DFT results

Within DFT (PBEsol), Ge1 Pt4 Si1 (space group C2/m, no. 12) is found to have a mean density of states in a window of roughly ±0.2 eV centred on EF of 0.251 states/eV per atom. 4H-elemental silver (space group P6_3/mmc, no. 194) (ε_[1-100] = +0.75%, uniaxial) was studied in SCC-DFTB (tight binding), where its mean density of states in a window of roughly ±0.2 eV centred on EF equals 0.346 states/eV per atom, its average Fermi velocity equals 11.29 10⁵ m/s, its strain energy Es equals 0.207 meV atom⁻¹ and its uniaxial normal stress (compression negative) equals 0.440 GPa. Ge2 Ta1 Zr1 (space group Pmm2, no. 25) (ε_[010] = -2.4%, uniaxial) was studied in r2SCAN meta-GGA, where its mean density of states in a window of roughly ±0.2 eV centred on EF equals 0.473 states/eV per atom. Cd1 Mn3 Te4 (space group P-3m1, no. 164) (under an applied pressure of 1.5 GPa) was studied in DFT (PBEsol) (remark: doubtful), where its mean density of states in a window of roughly ±0.2 eV centred on EF equals 0.182 states/eV per atom and its spin polarization ratio near the Fermi energy equals 7.29 %. In1 Ni1 Sn1 (space group Amm2, no. 38) was studied in DFT (PBE) (remark: doubtful), where its mean density of states in a window of roughly ±0.2 eV centred on EF equals 0.503 states/eV per atom. Mn2 S1 Te1 (space group R-3m, no. 166) (at the lattice parameters of Cd2STe) was studied in DFT (PBE), where its mean density of states in a window of roughly ±0.2 eV centred on EF equals 0.366 states/eV per atom, its average Fermi velocity equals 3.067 10⁵ m/s, its spin polarization ratio near the Fermi energy equals -2.32 % and its largest atomic spin magnetic moment equals 4.397 μ_B. Ga1 Ge1 Sb1 Te4 (space group I-4m2, no. 119) was studied in DFT (PBEsol), where its mean density of states in a window of roughly ±0.2 eV centred on EF equals 0.488 states/eV per atom. Within DFT (PBE), an isolated sheet of Mo1 Te4 Ti1 is found to have a mean density of states in a window of roughly ±0.2 eV centred on EF of 0.632 states/eV per atom. Au3 Co3 Sn2 (space group R-3m, no. 166) was studied in r2SCAN meta-GGA, where its mean density of states in a window of roughly ±0.2 eV centred on EF equals 0.529 states/eV per atom, its spin polarization ratio near the Fermi energy equals -48.09 % and its largest atomic spin magnetic moment equals 1.950 μ_B. distrontium rhodate (Sr2RhO4) (space group I4/mmm, no. 139) (under an applied pressure of 10 GPa) was studied in DFT (PBEsol) (remark: doubtful), where its mean density of states in a window of roughly ±0.2 eV centred on EF equals 0.499 states/eV per atom, its spin polarization ratio near the Fermi energy equals -17.44 % and its largest atomic spin magnetic moment equals 0.438 μ_B. niobium monocarbide (NbC) (space group Fm-3m, no. 225) (at the lattice parameters of HfC) was studied in DFT (PBEsol), where its mean density of states in a window of roughly ±0.2 eV centred on EF equals 0.408 states/eV per atom and its average Fermi velocity equals 7.479 10⁵ m/s. Within rev-vdW-DF2, Mo1 W1 (space group Cmmm, no. 65) (shear strain of +4.5% between the [100] and [001] directions) is found to have a mean density of states in a window of roughly ±0.2 eV centred on EF of 0.544 states/eV per atom, a strain energy Es of 12.47 meV atom⁻¹ and a τ of 5.675 GPa.